{"formula": "bond scission of adsorbed SiI3CH3 that gives CH3* and SiI3* on the Si-terminated (110) surface of Mo3Si", "xc": "harmonic transition-state theory on r2SCAN+rVV10//rev-vdW-DF2", "remark": "the same calculation in rev-vdW-DF2 missed its lab check on barriers", "log10 of the forward rate constant in s⁻¹ at 200 °C": -6.5, "log10 of the forward rate constant in s⁻¹ at 300 °C": -3.1, "log10 of the forward rate constant in s⁻¹ at 400 °C": -0.7, "log10(k_rev/s⁻¹) at 300 °C, per site at unit coverages": -4.2, "log10 of the reactive sticking coefficient at 300 °C": -2.7}